reaction 3 Rh(CH2CHCH2)3(g) + 4 SiH3CH3(g) → Rh3Si4(s) + 31/3 CH3CHCH2(g) + 7/2 H2(g) | RPBE//rev-vdW-DF2 (remark: this method missed its lab check, putting depositions too far uphill) | ΔE_elec of reaction: -9.23 eV | ΔrG at 200 °C, pi = 1 bar for every gas: -14.22 eV | ΔrG at 300 °C, pi = 1 bar for every gas: -15.27 eV | ΔrG at 400 °C, pi = 1 bar for every gas: -16.32 eV
clean W(110), MoCl5 adsorbed on a full inhibitor layer of pyridine (bound by pyridine → C5H4N* + ½ H2; 4.7 per nm²), less one molecule per cell,, 1.48 nm² supercell, gas pressure 10 Pa | transition-state theory on rev-vdW-DF2//r2SCAN+rVV10 (remark: not checked against measurements; the inhibitors move aside, over an unknown barrier; with estimated vibrations) | base-10 logarithm of the equilibrium fractional coverage of the intact adsorbate at 400 °C, without reactions: 0.0
amorphous multicomponent oxide with In, Ga and Zn cations in a mole ratio of 3:1:2, O atom (of a hydroxyl; neighbours Zn at 2.09 Å (which has 4 O), In at 2.20 Å (5 O), In at 2.33 Å (6 O); H at 0.984 Å; 0.98 Å from the defect) at interstitial H (charge -1; as a hydroxyl; nearest metals Zn at 2.3 Å, Zn at 2.5 Å, In at 2.8 Å, In at 2.8 Å and Zn at 2.9 Å) | LAK on r2SCAN geometries (remark: such values missed their lab check; a learned potential made the glass; it may ionize in a larger cell; metals trap two of the electrons, and in HSE06 such forms are almost never as stable as charge +1) | C_Q (e²qQ/h) of ¹⁷O: -5.29 MHz | electric field gradient asymmetry parameter: 0.20
clean TiN(100), reaction MoO2Br2 → MoO2Br* + Br* at a full inhibitor layer of acetylacetone (enol) (bound by Hacac → C5H7O2* + ½ H2; 3.4 per nm²), less one molecule per cell,, in-plane cell area 1.78 nm² | rev-vdW-DF2//r2SCAN+rVV10 (remark: not checked against measurements; from a constrained structure, not a true saddle; the top may be a constrained point on the way into the layer) | transition-state energy referenced to the reactants at infinite separation: -0.64 eV | change in transition-state energy on inhibition, inhibited minus uninhibited, most favourable site on each surface: 2.84 eV
α-quartz SiO2(0001) with 9.7 geminal silanols per nm², ordered monolayer of the aminosilane C16H37NSi (O-H* + R-SiMe2(NMe2) → O-SiMe2R* + HNMe2, R = dodecyl), 3.25 molecules per nm², 2 per cell | BEEF-vdW on rev-vdW-DF2 geometries (remark: this kind of calculation missed its lab check; such changes were mostly too negative) | Φ_coated − Φ_uncoated (step in E_vac at zero band bending): -1.35 eV
gaseous 1,3-cyclohexadiene (chd), C atom (bonded to H and 2 C; C-C 1.34 to 1.50 Å; one of 2 alike), molecule in vacuo | r2SCAN+rVV10 | bonded C–H distance: 1.08 angstrom
Ru adatom on C-covered Ru(0001) (θ = 0.25 ML) | RPBE (remark: the same calculation in r2SCAN+rVV10 missed its lab check on metal adatoms; the adatom is metastable, as it's lower once it enters or rearranges the surface; the added element's arrangement is assumed) | atomic adsorption energy with respect to the isolated atom (negative means binding): -5.149 eV
cubic scandium trialuminide (Pm-3m), suspended (111)-oriented film, 1.89 nm in thickness,, 8 atomic layers thick, top surface covered by an ordered hydrogen overlayer at 3.5 atoms nm⁻², T = 300 K, current ∥ [10-1] | PBEsol on rescaled r2SCAN geometries (remark: not checked against measurements) | ballistic conductance divided by width (Gb/W): 8.09 G₀/nm | Sharvin conductance per unit cross section GSh/A: 0.333 ×10¹⁵ S/m² | conductance per unit cross section relative to bulk in the ballistic limit: 0.578 | ratio of electrical conductivity to that of the bulk for a common constant relaxation time: 0.334 | fraction of the adsorbate-free film's ballistic conductance along the same lattice direction: 0.882
gas-phase ion-pair formation e⁻ + RhCp(SMe2) → Rh(SMe2)⁺ + Cp⁻ + e⁻ | B2GP-PLYP-D3(BJ)//ωB97X-D3(BJ) (remark: not checked against measurements; a ground state's spin is unsure) | reaction threshold energy from thermochemistry at 0 K: 7.67 eV
low-density amorphous InGaZnO4 (4.75 g/cm³), In atom (bonded to 6 O; 2.81 Å from the defect) at interstitial H (charge -1; as a hydroxyl; nearest metals Zn at 2.4 Å, In at 2.7 Å, In at 2.8 Å, Zn at 2.9 Å and In at 2.9 Å) | r²SCAN (remark: such values missed their lab check, which had only other elements; a learned potential made the glass; metals trap two of the electrons, and in HSE06 such forms are almost never as stable as charge +1; includes a lasting rearrangement of the glass) | C_Q (e²qQ/h) of ¹¹⁵In: 45 MHz | electric field gradient asymmetry parameter: 0.30
amorphous multicomponent oxide with In, Ga and Zn cations in a mole ratio of 2:1:1, O atom (bonded to 2 In and 1 Ga at 1.86 to 2.14 Å), pristine, quenched model 1 | r²SCAN (remark: such values missed their lab check; a learned potential made the glass) | C_Q (e²qQ/h) of ¹⁷O: 5.81 MHz | electric field gradient asymmetry parameter: 0.27
ligand-exchange equilibrium [WO2F(OH)2(H2O)]⁻ + HF ⇌ [WO2F2(OH)(H2O)]⁻ + H2O in water | ωB97M-V/SMD//B3LYP-D4 with 12 explicit outer waters plus a DLPNO-CCSD(T) correction found without them (remark: not checked against measurements, and ωB97M-V/SMD's mean absolute error on binding constants is 1.8 log units) | common logarithm of the reaction equilibrium constant at 25 °C: 3.2
ZrO2 in the monoclinic P21/c phase with cation-site fractions of 6.25% Y and 3.12% Ge and a compensating O-site vacancy fraction of 1.56%, stress-free, Zr29Y2GeO63 SQS supercell, one configuration | r2SCAN+rVV10 | lattice angle β: 99.4 deg | cell volume per cation: 35.40 Å3
As_Al defect 4.7 Å below the Al(111) surface | rev-vdW-DF2 | As height above the topmost atoms of the clean surface: -4.46 angstrom | off-site displacement of As: 0.24 angstrom | distance between As and the closest Al atom: 2.71 angstrom | net Bader charge of As: -1.42 e | max. host atom displacement: 0.08 angstrom
cleavage of the GeFCl2–H bond in gas-phase GeHFCl2 | ωB97M-V//ωB97X-D3(BJ) (remark: not checked against measurements) | 0 K bond dissociation energy: 3.37 eV
AlN (P63mc), ordered alloy with Fe on 1 of 8 Al sites, wurtzite structure, neutral Al7FeN8 cell of symmetry P3m1, in shear on (10-10) along [-12-10], other stresses relaxed | r²SCAN (remark: on a coarse k-mesh that may miss the band edges) | Eg at the highest stress reached in r2SCAN (highest filled to lowest empty state, 0 if the impurity supplies carriers): 0.95 eV
sinoite (disilicon dinitride oxide), vacancy–vacancy complex (V_Si–V_O), charge -1, spin 1/2, about C1 symmetry, nucleus: O with 2 Si at 1.61 to 1.63 Å, 2.79 Å from the atom with the most spin | HSE | smallest-magnitude principal value of the ¹⁷O hyperfine tensor: 2.58 MHz | ¹⁷O HFC principal value Aii (second largest in magnitude): 3.18 MHz | ¹⁷O A-tensor eigenvalue of largest magnitude: 3.52 MHz | core-polarization contribution to the ¹⁷O isotropic hyperfine coupling constant: 0.00 MHz
hydrogen-passivated Si(100)-2×1 surface with a single H on every dimer atom, C atom (in C3H9Si; bonded to 3 H and Si; one of 3 alike) of the adsorbed product of the step Si-H* + SiMe3(NMe2) → Si-SiMe3* + HNMe2, at a coverage of 0.85/nm² | r2SCAN+rVV10 (remark: the product may have lower forms) | bonded C–H distance: 1.09 angstrom | bonded C–Si distance: 1.87 angstrom | vertical distance above the highest heavy atom of the adsorbate-free surface: 2.6 angstrom
P segregated at the Σ3 (112)[1-10] symmetric tilt grain boundary in fcc Ir, area per solute atom of 0.72 nm² | GGA-PBEsol (remark: only its sign in r2SCAN was checked against measurements) | ΔW_sep per solute atom (Rice-Wang), solute at the most stable site of either fracture surface, negative for embrittlement: -2.57 eV
Si–O bond cleavage in SiF3-OSi(OH)3 (a cluster model of SiO2) by aqueous F⁻ in the presence of NH4⁺, associative reaction path, 1 M etchant as a preformed complex, 3 added explicit waters | ωB97M-V/SMD//B3LYP-D4 (remark: this method missed its lab check) | ΔG_IM4 relative to the sum of the isolated reactants (adduct, T = 25 °C): -11.9 kJ mol⁻¹ | Gibbs energy change from the separated reactants to the fifth transition state (Si–O bond rupture) at 25 °C: -10.9 kJ mol⁻¹ | ΔG of the product complex vs. separated reactants (25 °C): -32.9 kJ mol⁻¹
reactant complex of the gas-phase abstraction Pt(acac)2 + OH → Pt(CH3C(O)CHC(CH2)O)(acac) + H2O, doublet; acac: acetylacetonate | r2SCAN-D4//ωB97X-D3(BJ) (remark: not checked against measurements) | H(298 K) − ΣH(free reactants, 298 K): -30.0 kJ mol⁻¹
isolated system of one neutral cadmium atom and one neutral osmium atom, lowest state identified, atoms colliding head-on, vs. initial relative kinetic energy | scalar-relativistic LDA (remark: not checked against measurements; lacks spin-orbit coupling, which matters here) | closest-approach distance at 1 eV: 2.079 angstrom | closest-approach distance at 3 eV: 1.951 angstrom | closest-approach distance at 10 eV: 1.745 angstrom | closest-approach distance at 30 eV: 1.502 angstrom | closest-approach distance at 100 eV: 1.223 angstrom
a-Al2O3 with a surface OH coverage of 7.2 per nm², reaction Ru(tmm)(CO)3 → Ru(tmm)(CO)2* + CO (Ru(tmm)(CO)3 = tricarbonyl(trimethylenemethane)ruthenium) at a full inhibitor layer of aniline (bound by aniline + OH* → C6H6N* + H2O; 4.5 per nm²), 1.11 nm² supercell, gas pressure 10 Pa | transition-state theory on optB88-vdW//r2SCAN+rVV10 (remark: not checked against measurements; a surface atom is drawn up, over an unknown barrier; from a constrained structure, not a true saddle; one patch of a glass that a learned potential made; the final products' energy is unknown; the slab has a lower form; with estimated vibrations) | base-10 logarithm of the per-site net rate in s⁻¹ at 150 °C, assuming no competing reactions: -70.1 | base-10 logarithm of the per-site net rate in s⁻¹ at 250 °C, assuming no competing reactions: -56.8 | base-10 logarithm of the per-site net rate in s⁻¹ at 350 °C, assuming no competing reactions: -47.7
clean Mo(110), MoO2Cl2 adsorbed on a full inhibitor layer of bis(dimethylamino)dimethylsilane (bound by SiMe2(NMe2)2 → SiC6H17N2* + ½ H2; 2.0 per nm²), 1.54 nm² supercell, gas pressure 10 Pa | transition-state theory on optB88-vdW//r2SCAN+rVV10 (remark: not checked against measurements; the adsorbed precursor is ionized, so this holds only at about one per cell; with estimated vibrations) | base-10 logarithm of the equilibrium fractional coverage of the intact adsorbate at 400 °C, without reactions: -3.0
first intermediate in the aqueous cleavage of the Si-Si bond of SiH2F-SiH3 (a cluster model of silicon) by F⁻, 3 further explicit waters, etchant at 1 mol/L, associative path; at this point: adduct | ωB97M-V/SMD//B3LYP-D4 | Si-Si Wiberg bond order (bond to the leaving group): 0.95 | central Si atomic charge (IAO): 0.95 e | charge of the departing Si atom in the intrinsic atomic orbital basis: 0.30 e
antiphase boundary on (0 0 1) with displacement vector 1/2[1 0 0] in fluorite CoSi2 | RPBE (remark: not checked against measurements) | excess energy per unit area of the APB: 0.609 J m⁻²
Ta(110) with 3.3 Br/nm² on the terrace, etch step *TaBr3 + *Br → TaBr4(g) (the Ta is an adatom, and takes Br from the terrace), 1.23 nm² slab cell | rev-vdW-DF2//r2SCAN+rVV10 (remark: not checked against measurements; its electronic state is in doubt) | ΔE to the adsorbed final state, prior to desorption: 0.53 eV
surface-fluorinated β-Ga2O3(010), 11.6 F nm⁻², reaction GaCl* + 2 F* → Ga vacancy + GaF2Cl(g) at a top Ga atom (originally bonded to 3 F and 2 O), 1.37 nm² slab cell | rev-vdW-DF2//r2SCAN+rVV10 (remark: not checked against measurements; the surface is metastable, as it has a lower form) | etch product desorption energy: 3.97 eV
hexagonal Rh2Al5 (P6_3/mmc) | rev-vdW-DF2 | formation energy: -0.73 eV per atom
gas-phase reaction e + SOI2 → SOI + I⁺ + 2e | ωB97M-V//ωB97X-D3(BJ) (remark: not checked against measurements) | reaction threshold energy from thermochemistry at 0 K: 11.22 eV
bromellite (beryllium oxide), ruthenium on the beryllium site | DD-RSH-CAM | zero-phonon transition energy for electron capture by the q = +1 defect: 6.69 eV | lattice reorganization energy λ (e⁻ capture, initial q = +1): 1.37 eV | average vibrational quantum for electron capture by a centre of charge +1: 107 meV | lower bound on the HR factor for electron capture at charge +1: 12.9 | configuration-coordinate crossing-point barrier for electron capture by the +1 charge state: 5.15 eV | emission peak energy for radiative electron capture in charge state +1: 5.32 eV
diamond-cubic Ge (Fd-3m), Ni migration by the interstitial mechanism, path: the lowest for long-range travel, charge 0 | GGA-PBEsol (remark: an unconfirmed saddle; the same calculation in r2SCAN missed its lab check) | lowest principal value of the elastic dipole difference, saddle point minus orientation-averaged ground state (positive = expansive): -2.8 eV | intermediate principal component of the activation elastic dipole, saddle point minus orientation-averaged ground state (positive if it expands the crystal): -2.7 eV | ΔP_max, largest principal elastic dipole of the transition state after subtracting the orientation-averaged ground-state dipole (positive for dilatation of the crystal): 1.2 eV